Al7BN8 (Cm), Pb-for-B substitution, ordered alloy by r2SCAN with HSE06 band edges (remark: a charge may not be stable; this method missed its lab check on levels) → zero phonon line (hole capture at charge 0) 2.78 eV, relaxation energy (hole capture at charge 0) 0.77 eV, mean phonon energy (hole capture at charge 0) 74 meV, lower bound on the Huang Rhys factor (hole capture at charge 0) 10.3, classical barrier to nonradiative capture (hole capture at charge 0) 1.32 eV, emission width at 300 K (hole capture at charge 0) 0.59 eV
c-BN, Li-for-B substitution by DD-RSH-CAM → zero phonon line (electron capture at charge -1) 4.37 eV, relaxation energy (electron capture at charge -1) 0.62 eV, mean phonon energy (electron capture at charge -1) 136 meV, lower bound on the Huang Rhys factor (electron capture at charge -1) 4.6, classical barrier to nonradiative capture (electron capture at charge -1) 5.69 eV, emission peak if radiative (electron capture at charge -1) 3.75 eV
Al3InP4 (P-43m), vanadium-for-Al substitution, ordered alloy by DD-RSH-CAM (remark: this method missed its lab check on levels) → zero phonon line (hole capture at charge -1) 1.76 eV, relaxation energy (hole capture at charge -1) 0.24 eV, mean phonon energy (hole capture at charge -1) 38 meV, lower bound on the Huang Rhys factor (hole capture at charge -1) 6.3, classical barrier to nonradiative capture (hole capture at charge -1) 2.39 eV, emission peak if radiative (hole capture at charge -1) 1.52 eV
wurtzite BeO (P63mc), Pt-for-Be substitution by r2SCAN with HSE06 band edges → zero phonon line (electron capture at charge 0) 4.79 eV, relaxation energy (electron capture at charge 0) 1.05 eV, mean phonon energy (electron capture at charge 0) 106 meV, lower bound on the Huang Rhys factor (electron capture at charge 0) 9.9, classical barrier to nonradiative capture (electron capture at charge 0) 3.36 eV, emission width at 300 K (electron capture at charge 0) 0.80 eV
Al7N8Sc (Cm), Mn-for-Sc substitution, ordered alloy by r2SCAN with HSE06 band edges (remark: this method missed its lab check on levels) → zero phonon line (hole capture at charge -1) 2.88 eV, relaxation energy (hole capture at charge -1) 0.70 eV, mean phonon energy (hole capture at charge -1) 76 meV, lower bound on the Huang Rhys factor (hole capture at charge -1) 9.3, classical barrier to nonradiative capture (hole capture at charge -1) 1.68 eV, emission width at 300 K (hole capture at charge -1) 0.57 eV
alpha-MoTe2, interstitial Au atom by r2SCAN+rVV10 with HSE06 band edges (remark: a lower state may be missing; a charge may not be stable) → zero phonon line (hole capture at charge 0) 0.98 eV, relaxation energy (hole capture at charge 0) 0.21 eV, emission width at 300 K (hole capture at charge 0) 0.25 eV
AlGa3P4 (P-43m), W-for-Al substitution, ordered alloy by r2SCAN with HSE06 band edges → zero phonon line (hole capture at charge 0) 1.18 eV, relaxation energy (hole capture at charge 0) 0.08 eV, emission width at 300 K (hole capture at charge 0) 0.15 eV
Al2AsSb (P-4m2), Li-for-Al substitution, ordered alloy by HSE (remark: may be too deep) → zero phonon line (hole capture at charge -2) 0.71 eV, relaxation energy (hole capture at charge -2) 0.19 eV, mean phonon energy (hole capture at charge -2) 37 meV, lower bound on the Huang Rhys factor (hole capture at charge -2) 5.2, classical barrier to nonradiative capture (hole capture at charge -2) 0.35 eV, emission peak if radiative (hole capture at charge -2) 0.52 eV
InAlP2 (P-4m2), Rh on Al's site by DD-RSH-CAM (remark: a lower state may be missing) → zero phonon line (electron capture at charge +1) 1.90 eV, relaxation energy (electron capture at charge +1) 0.28 eV, mean phonon energy (electron capture at charge +1) 29 meV, lower bound on the Huang Rhys factor (electron capture at charge +1) 9.4, classical barrier to nonradiative capture (electron capture at charge +1) 2.39 eV, emission peak if radiative (electron capture at charge +1) 1.62 eV
Al8As7Sb (F-43m), Cr-for-Al substitution, ordered alloy, 16e site, 3 As + 1 Sb neighbours at a mean 2.49 Å by r2SCAN with HSE06 band edges (remark: this method missed its lab check on levels) → zero phonon line (hole capture at charge -1) 1.17 eV